Calculated properties

rev-vdW-DF2 run on PtSSe (S-Pt-Se from the bottom) on PtSe2 bilayer with the top layer displaced halfway from the AbC AcB toward the AbC BaC stacking, stacking notation starts at the bottom, capitals mark anions, common in-plane lattice imposed on the layers (remark: not checked against measurements; sensitive to the choice of valence shells) finished: energy relative to AbC AcB stacking = 23.26 meV per unit cell, interlayer spacing between the facing atomic planes = 2.888 Å